PET-MAD-S 1.6 (machine-learned potential) gives Hg7Se2Te5 [R3m] an elastic constant C44 of 9.01 GPa, a Poisson's ratio (Hill average) of 0.376, a longitudinal speed of sound in a polycrystal of 2.658 km/s, a transverse speed of sound in a polycrystal of 1.185 km/s and an elastic Debye temperature of 123.0 K.